At the transition-state theory on r2SCAN+rVV10 (no better than guessing on published processes) level, the initial uptake of WF6 after the inhibitor acetic acid (100 Pa; a layer with a one-molecule gap in each cell wherever it stays) on bare TiN(100) vs. amorphous Al₂O₃ (7.2 OH nm⁻²) (precursor gas at 10 Pa) (remark: this method missed its lab check on sticking probabilities; first steps on ideal surfaces, not a film's selectivity; one patch of a glass that a learned potential made; the limits are for a further step that takes 1 s or no time; the slab has a lower form; this approach missed its lab check on selectivity; uptake on TiN(100) is rough) shows a log₁₀ of uptake rate on TiN(100) over Al₂O₃ (lower limit, 250 °C) of 6.8 and an upper limit of lg(R_TiN(100)/R_Al₂O₃) at T = 250 °C of 15.8.